First-principles data

amorphous In-Ga-Zn oxide (In:Ga:Zn = 3:1:1), O atom (bonded to 3 In and 1 Ga; 2.52 Å from the defect) at interstitial H (charge +1; as a hydroxyl; nearest metals In at 2.5 Å, Ga at 2.6 Å, In at 2.7 Å, In at 2.7 Å and In at 2.8 Å); HSE06 on r²SCAN geometries (remark: such values missed their lab check; a learned potential made the glass); quadrupole coupling C_Q of ¹⁷O: -3.16 MHz